DFT results

Within DFT (PBEsol), a (010)-oriented monoclinic SnPbSr2O6 surface (space group P2_1/c) (film thickness 8.8 Å) is found to have a surface formation energy of 1.08 J m-2. Within DFT (PBEsol), a (010)-oriented orthorhombic Rh2Cr surface (space group Cmcm) (film thickness 13.7 Å) is found to have a density of states N(E) averaged over approximately EF ± 0.2 eV of 1.346 states/eV per atom. Within HSE06 hybrid DFT, a (110)-oriented tetragonal InAgLa4 surface (space group P4/mmm) (film thickness 11.1 Å) is found to have a theoretical bandgap of 0.00 eV. a (001)-oriented tetragonal Ni4TaP2 surface (space group P4_2/mnm) (film thickness 8.7 Å) was studied in DFT (PBEsol), where its density of states N(E) averaged over approximately EF ± 0.2 eV equals 0.735 states/eV per atom.